compound  space group  system  theory  remark  result  experiment
Sn$_6$MgBa$_2$ (11-20)  No. 164  6.9 Å thick  v2-sregTM  -  work function 3.85 eV  -
Sr2Au4ZnAl3  C222  Pt substituting for Au (site 1 of 3), 1 in 12  PBEsol  -  density of states within about 0.4 eV of the Fermi level 0.482 states/eV per atom  -
Ru$_6$V$_5$Mg (001)  No. 71  12.6 Å thick  HSE06  -  calculated band gap 0.00 eV  -
Ag4TeSe5  I4/m  -  rMS-RPBEl  doubtful: it includes the strain energy of another functional's geometry  formation energy 0.05 eV per atom  -
Al$_2$Ga$_3$InN$_6$  No. 157  O incorporated on the N sublattice ($\mathrm{O_{N}}$) (next to 1 Al and 3 Ga), site fraction 1/18  MACE-MPA-0 (machine-learned potential)  -  substitution energy -2.04 eV  -
NiCoRhIr (11-20)  No. 160  6.6 Å thick  r2SCAN  -  density of states within about 0.2 eV of the Fermi level 1.114 states/eV per atom; spin polarisation near the Fermi level -21.36 %; largest spin moment on one atom 2.240 μB  -
Sc2Bi2Se4TeS  C2/m  -  r²SCAN+rVV10  -  density 5.988 g/cm³; mean distance to the nearest neighbour 2.746 Å; lattice constant a 19.36 Å; lattice constant b 4.028 Å; lattice constant c 7.038 Å; β of the conventional cell 96.38 °  -
ReWNb$_2$Se$_8$  No. 25  -  PBEsol+DMFT  -  largest lasting moment of a d shell in the paramagnet 0.244 μB; largest instantaneous moment of a d shell 1.712 μB  -
Ag$_5$Au$_6$Ge  No. 71  -  SG4  doubtful: it includes the strain energy of another functional's geometry  formation energy -0.03 eV per atom  -
In$_4$Pd$_4$Mg$_5$  No. 2  neutral antisite Mg on the In sublattice ($\mathrm{Mg_{In}}$), 26-atom host supercell  r2SCAN  -  mean outward shift of the defect site's first shell of neighbours -0.029 Å; largest shift of a host atom 0.070 Å  -
Cu$_4$Ca$_3$Si$_2$  No. 12  -  r2SCAN  -  shortest distance between two atoms 2.350 Å  -
Ni10PbSiAs2  I4/mmm  -  rev-vdW-DF2  doubtful: it includes the strain energy of another functional's geometry  formation energy -0.17 eV per atom  -
Ta$_2$ScK$_3$O$_9$  No. 164  W incorporated on the Ta sublattice ($\mathrm{W_{Ta}}$), dopant: W, 25%  r²SCAN+D3(BJ)-ATM  -  density of states within about 0.4 eV of the Fermi level 0.471 states/eV per atom  -
Mo$_2$MgCaO$_8$  No. 3  -  r2SCAN  -  density 4.460 g/cm³; mean distance to the nearest neighbour 1.876 Å; mean distance from Mg to its 6 nearest neighbours 2.159 Å; mean distance from Ca to its 6 nearest neighbours 2.306 Å  -
NiNb$_2$Si$_2$  No. 71  -  PBEsol  -  density of states within about 0.4 eV of the Fermi level 0.350 states/eV per atom; shear modulus (Hill average) 134.1 GPa; Young's modulus (Hill average) 333.1 GPa; Poisson's ratio (Hill average) 0.242  -
Hf3Co3Ga  Cmcm  neutral Hf-on-Ga antisite, 42-atom cell  vdW-DF2  -  density of states within about 0.4 eV of the Fermi level 0.842 states/eV per atom  -
Fe$_2$La$_2$SiGe$_3$  No. 6  -  HSE06  -  calculated band gap 0.00 eV  -
La$_2$Cs$_2$SSe$_3$  No. 156  -  r2SCAN  -  formation energy -2.12 eV per atom  -
LaSrSi$_4$  No. 119  -  HSE06  doubtful: it includes the strain energy of another functional's geometry  formation energy -0.54 eV per atom  -
ZnKRbSi  No. 38  -  HSE06  -  volume 33.1 Å³ per atom  -
PtZrSSe$_3$  No. 6  neutral antisite S on the Se sublattice ($\mathrm{S_{Se}}$) (site 3 of 3), 24 atoms per supercell, pure elements as reference  HSE06+D3(BJ)  doubtful: it includes the strain energy of another functional's geometry  formation energy -0.33 eV  -
NiFeSe$_4$  No. 14  -  LDA  -  net magnetic moment 0.00 μB per atom  -
InAg$_2$Zr  No. 225  neutral In-site vacancy ($\mathrm{V_{In}}$), 32-atom host supercell  HSE06  -  density of states within about 0.4 eV of the Fermi level 0.311 states/eV per atom  -
NpSi$_3$  No. 123  neutral Si-site vacancy ($\mathrm{V_{Si}}$) (site 1 of 2), 32-atom host supercell  PBEsol  -  density of states within about 0.4 eV of the Fermi level 1.242 states/eV per atom; net spin moment of the cell 0.000 μB; largest spin moment on one atom 2.437 μB  -
NbTa$_2$ (100)  No. 139  6.6 Å thick  HISS+SOC  doubtful: it includes the strain energy of another functional's geometry  surface energy 2.88 J/m²  -
tin dioxide  No. 164  -  PBEsol+D3  -  mean electron effective mass 0.27 electron masses  SnO2 (P42/mnm): electron mass 0.3 m_e (density-of-states)
HZO  No. 125  -  HSE06  -  calculated band gap 5.56 eV  -
Ni$_2$Hf$_4$AsP  No. 2  -  HISS  -  density of states within about 0.4 eV of the Fermi level 0.395 states/eV per atom  -
Ga$_2$InP$_2$Sb  No. 8  neutral Ga-site vacancy ($\mathrm{V_{Ga}}$) (next to 2 P and 2 Sb), 36-atom host supercell  PBEsol  doubtful  net spin moment of the cell 0.203 μB; largest spin moment on one atom 0.039 μB  -
germanium disulfide  No. 122  Nb incorporated on the Ge sublattice ($\mathrm{Nb_{Ge}}$), site fraction 1/10  PBEsol  -  net spin moment of the cell 1 μB; largest spin moment on one atom 0.438 μB  -
Ga$_2$Ba$_3$  No. 15  -  PET-OMat-S (machine-learned potential)  -  bulk modulus 19 GPa  -
SbAlTe3  P-1  (100) surface, 8.1 Å film  WC  doubtful: it includes the strain energy of another functional's geometry  surface energy 0.13 J/m²  -